DFT results

orthorhombic Sc₃Bi₂Se (Immm)
functional: r²SCAN
root-mean-square Fermi velocity: 4.90 10⁵ m/s
plasma frequency along a: 3.53 eV
plasma frequency along b: 3.41 eV
plasma frequency along c: 2.79 eV

Ir3Si (I4/mcm)
functional: r²SCAN
root-mean-square Fermi velocity: 2.35 10⁵ m/s
plasma frequency along a: 2.44 eV
plasma frequency along b: 2.44 eV
plasma frequency along c: 2.82 eV

rhombohedral ordered Hf₀.₂₅Zr₀.₇₅N (R3̄m)
functional: r²SCAN
root-mean-square Fermi velocity: 9.56 10⁵ m/s
plasma frequency along a: 8.09 eV
plasma frequency along b: 8.09 eV
plasma frequency along c: 7.53 eV

cubic Nb₃Co (Pm3̄n)
functional: r²SCAN
root-mean-square Fermi velocity: 2.93 10⁵ m/s
plasma frequency along a: 2.96 eV
plasma frequency along b: 2.96 eV
plasma frequency along c: 2.96 eV

ScZr4Te8 (C2/m)
functional: r²SCAN
root-mean-square Fermi velocity: 3.79 10⁵ m/s

rock-salt TiN (Fm-3m)
functional: r²SCAN
root-mean-square Fermi velocity: 7.40 10⁵ m/s
plasma frequency along a: 7.86 eV
plasma frequency along b: 7.86 eV
plasma frequency along c: 7.86 eV

orthorhombic Sc₂Al₃ (Fdd2)
functional: r²SCAN
root-mean-square Fermi velocity: 3.24 10⁵ m/s
plasma frequency along a: 3.47 eV
plasma frequency along b: 2.63 eV
plasma frequency along c: 3.37 eV

A15 V3Ge (Pm-3n)
functional: r²SCAN
root-mean-square Fermi velocity: 2.22 10⁵ m/s
plasma frequency along a: 3.52 eV
plasma frequency along b: 3.52 eV
plasma frequency along c: 3.52 eV

orthorhombic BaPdSn (Pnma)
functional: r²SCAN
root-mean-square Fermi velocity: 4.84 10⁵ m/s
plasma frequency along a: 2.33 eV
plasma frequency along b: 2.65 eV
plasma frequency along c: 2.34 eV

monoclinic Mg₆TlIn₃ (P2₁/m)
functional: r²SCAN
root-mean-square Fermi velocity: 9.92 10⁵ m/s
plasma frequency along a: 6.44 eV
plasma frequency along b: 6.85 eV
plasma frequency along c: 5.95 eV

tetragonal Sc₃Ge (P4₂/n)
functional: r²SCAN
root-mean-square Fermi velocity: 1.24 10⁵ m/s
plasma frequency along a: 1.01 eV
plasma frequency along b: 1.01 eV
plasma frequency along c: 1.73 eV

tetragonal MgV₄Os₅ (P4/mmm)
functional: r²SCAN
root-mean-square Fermi velocity: 3.36 10⁵ m/s
plasma frequency along a: 4.62 eV
plasma frequency along b: 4.62 eV
plasma frequency along c: 0.77 eV

tetragonal TaAu₃ (I4/mmm)
functional: r²SCAN
root-mean-square Fermi velocity: 5.99 10⁵ m/s
plasma frequency along a: 4.40 eV
plasma frequency along b: 4.40 eV
plasma frequency along c: 4.32 eV

monoclinic Li₆Hg₃In (P2₁/m)
functional: r²SCAN
root-mean-square Fermi velocity: 7.55 10⁵ m/s
plasma frequency along a: 4.61 eV
plasma frequency along b: 5.38 eV
plasma frequency along c: 4.25 eV

rhombohedral Mg₂NiZn₃ (R3̄m)
functional: r²SCAN
root-mean-square Fermi velocity: 7.92 10⁵ m/s
plasma frequency along a: 5.85 eV
plasma frequency along b: 5.85 eV
plasma frequency along c: 5.33 eV

tetragonal Nb₅Ge₃ (I4/mcm)
functional: r²SCAN
root-mean-square Fermi velocity: 3.33 10⁵ m/s
plasma frequency along a: 2.84 eV
plasma frequency along b: 2.84 eV
plasma frequency along c: 2.75 eV